Calculated properties

## rhombohedral Pb₇S₄Se₃ (R-3m), R-3m atomic arrangement with 43% mixed pairs
PBE results
E − E(R-3m order, 29% unlike pairs): -0.107 meV atom⁻¹

## Sc4In3N7 (R-3m), R-3m order with 14% unlike pairs
PBE results
E − E(R-3m order, 29% unlike pairs): -8.856 meV atom⁻¹

## rhombohedral scandium aluminum nitride Sc₄Al₃N₇ (R3m)
r2SCAN0 results
remark: doubtful: it includes the strain energy of another functional's geometry
E − E(R-3m order, 29% unlike pairs): 0.520 meV atom⁻¹